Ce$_2$SnSiO$_8$ (I$\bar{4}$m2)
functional: SevenNet-l3i5 (machine-learned potential)
formation energy: -2.70 eV/atom

GeSi$_2$N$_4$(010) slab (P2$_1$/m), 6.0 Å thick film
functional: PBEsol
surface energy: 2.52 J/m2

ZrSiGe$_2$O$_8$ (P2/m)
functional: PBE
formation energy: -2.14 eV/atom

HfPbGeSiO8 (P-1)
functional: r²SCAN
density: 7.865 g/cm³
mean distance to the nearest neighbour: 1.868 Å
lattice constant a: 4.645 Å
lattice constant b: 5.514 Å
lattice constant c: 5.516 Å
mean distance from Hf to its 6 nearest neighbours: 2.058 Å

strontium titanium tin oxide (Sr$_2$TiSnO$_6$) (P4/mmm)
functional: r²SCAN
remark: doubtful: it includes the strain energy of another functional's geometry
formation energy: -2.99 eV/atom

ZrSiTe (zirconium silicon telluride) (P4/nmm), two-dimensional crystal, 2-layer-thick film
functional: LDA
remark: doubtful
work function: 4.92 eV

Ba3Mn2O8 (R-3m)
functional: mBJ
largest spin moment on one atom: 1.399 μB

titanium niobium silicide (TiNbSi$_4$) (P2$_1$/m), (010) surface, 5.4 Å thick film
functional: PBEsol
density of states within about 0.2 eV of the Fermi level: 0.493 states/eV per atom

Ga$_3$PAs$_2$(11$\bar{2}$0) slab (P3m1), 7.9 Å thick film
functional: PET-OMat-S (machine-learned potential)
surface energy: 0.58 J/m2

tin lead germanide (SnPbGe$_2$) (R3m), (11$\bar{2}$0) surface, 8.9 Å thick film
functional: PBE+D3(BJ)
work function: 4.23 eV

CuO (copper(II) oxide) (P4$_2$/mmc), (101) surface, 10.1 Å thick film
functional: r²SCAN
surface energy: 0.81 J/m2

intermetallic TiNbCo$_4$ (F$\bar{4}$3m), neutral missing Nb atom, 24-atom host supercell, chemical potentials taken from the elemental phases
functional: SevenNet-0 (machine-learned potential)
formation energy: 1.95 eV

hafnium zirconium titanium sulfide (HfZrTi$_2$S$_8$) (Pm), Cu-for-Ti substitution (site 1 of 2), 1/4 substitution
functional: PBEsol
lattice constant a: 6.431 Å
lattice constant b: 3.700 Å
lattice constant c: 9.785 Å
mean distance from the doped site to its 7 nearest neighbours: 2.608 Å
change in volume per atom: 0.799 %

Si2CGe (P3m1), neutral Si vacancy (site 1 of 6), 36-atom cell
functional: PBE
density of states within about 0.4 eV of the Fermi level: 0.161 states/eV per atom

CoB (cobalt monoboride) (Pnma), (001) surface, 7.7 Å thick film
functional: MACE-MPA-0 (machine-learned potential)
surface energy: 2.58 J/m2

Mn2GaSi (Pmn21), (100) surface, 7.7 Å film
functional: PBE
work function: 4.51 eV

HfNI (hafnium nitride iodide), Te-for-I substitution in a sheet, 1/8 substitution
functional: PBE
remark: doubtful
substitution energy: 1.31 eV

CuPt-ordered Ga$_2$PAs(11$\bar{2}$0) slab, 4.0 Å thick film
functional: HSE06@PBE
ionization energy: 5.83 eV

SnGeS$_2$ (P2$_1$/m), two-dimensional crystal, 2-layer-thick film
functional: rev-vdW-DF2
electron affinity: 4.07 eV

KTiS2 (R-3m), (11-20) surface, 3.7 Å film
functional: PBE
largest spin moment on one atom: 0.705 μB

C54 titanium disilicide(001) slab, 8.6 Å thick film
functional: LDA
work function: 3.94 eV
measured: TiSi2 (Fddd): work function = 3.95 eV

Si$_7$Ge (P$\bar{4}$3m)
functional: GW (G0W0 from PBE)
theoretical band gap: 0.86 eV

orthorhombic LaScO3 (Pnma), (100) surface, 8.6 Å film
functional: r2SCAN+D3(BJ)
surface energy: 1.48 J/m2

Ga$_3$PAsSb (P3m1), Te-for-Sb substitution, 1/4 substitution
functional: PBEsol
density of states within about 0.4 eV of the Fermi level: 0.150 states/eV per atom

tungsten molybdenum nitride (WMoN$_2$) (Imm2), (100) surface, 8.5 Å thick film
functional: PBEsol
work function: 4.49 eV

intermetallic AuAlGa (F$\bar{4}$3m)
functional: PBEsol
theoretical band gap: 0.00 eV

Zr$_2$CSn MAX phase(11$\bar{2}$0) slab, 5.0 Å thick film
functional: PBEsol
work function: 3.34 eV

Th2Ni17 (P63/mmc), neutral Ni vacancy (10-fold site), 38-atom cell
functional: r²SCAN
density of states within about 0.4 eV of the Fermi level: 1.057 states/eV per atom
spin polarisation near the Fermi level: -61.38 %
net spin moment of the cell: 14.49 μB
largest spin moment on one atom: 0.622 μB

Si6C5Ge (Pmm2), neutral Ge interstitial, 48-atom cell, from the pure elements
functional: r²SCAN
formation energy: 5.86 eV

sodium scandium zinc nitride (NaScZn$_4$N$_4$) (P2/m)
functional: PBEsol
transverse speed of sound in a polycrystal: 3.783 km/s
elastic Debye temperature: 557.8 K

MoTe$_2$ (molybdenum ditelluride), W-for-Mo substitution in a sheet, 1/12 substitution
functional: PBEsol
electron affinity: 3.74 eV

rhombohedral bismuth(10$\bar{1}$1) slab (R$\bar{3}$m), 7.5 Å thick film
functional: optB86b-vdW
theoretical band gap: 0.00 eV
measured: bulk Bi (R-3m): smallest direct gap = 0.01 eV (semimetal, gap at L point, approximate)